Calculations on La on Hf's site next to W on Hf's site in monoclinic HfO2 (P21/c) (charge 0, spin 1/2, about C1 symmetry, nucleus: Hf with 7 O at 2.04 to 2.39 Å, 3.47 Å from the atom with the most spin) with PBEsol on HSE06 geometries (remark: hardly checked against measurements for such a metal; the isotropic part lacks core polarization) yield an A_iso(¹⁷⁷Hf) of 7.04 MHz and a ¹⁷⁷Hf dipolar HFC A_dip (A∥ = A_iso + 2A_dip) of 0.77 MHz.